[HSE06 on r2SCAN geometries] cubic ZnTe (zinc telluride) (F-43m, No. 216), (111) ISF, under 2% tensile biaxial strain in the plane, repeated every 49 Å (remark: not checked against measurements; a shift away from the gap comes only from the repetition): calculated band gap narrowing = -0.016 eV, valence band edge relative to the perfect crystal's = -0.008 eV, conduction band edge relative to the perfect crystal's = 0.008 eV
[TASK on r2SCAN geometries] BAs (F-43m), antiphase boundary on (110), after sliding sideways from the ideal structure, under 3% compressive strain along the plane's normal, counting the work against that constant stress, repeated every 30 Å (remark: not checked against measurements): calculated band gap narrowing = 0.338 eV, valence band edge relative to the perfect crystal's = 0.013 eV, conduction band edge relative to the perfect crystal's = -0.325 eV